orthorhombic LiTaCo$_2$B$_8$ (Amm2, no. 38); DFT (r2SCAN); cell volume per atom: 8.1 Å³/atom
Zr3O (P6322), (20-21) surface; DFT (r2SCAN); workfunction: 3.17 eV
trigonal Zr$_2$AgB$_3$ (P$\bar{3}$m1, no. 164); DFT (r2SCAN); formation energy per atom: -0.77 eV atom⁻¹
W5Si3-type pentavanadium trisilicide(100) surface; DFT (r2SCAN); surface energy per unit area: 2.75 J m⁻²
tetragonal Cr$_4$TcMn$_5$H$_{10}$ (P4/mmm, no. 123); DFT (r2SCAN); ρ: 6.76 g cm⁻³; energy relative to competing phases: 32 meV/atom; E$_{coh}$ per atom: 2.99 eV atom⁻¹; density of states at the Fermi level: 0.31 per eV per atom
triclinic Bi$_2$S$_6$O$_{21}$ (P$\bar{1}$, no. 2); r2SCAN+rVV10; elastic shear modulus: 20 GPa; elastic modulus: 52 GPa
cubic Ti$_{12}$Mn$_{12}$N$_5$(111) surface (F$\bar{4}$3m, no. 216); DFT (PBEsol); surface energy per unit area: 2.52 J m⁻²
tetragonal CrTa$_2$O$_7$ (I$\bar{4}$m2, no. 119); DFT (r2SCAN); cell volume per atom: 12.8 Å³/atom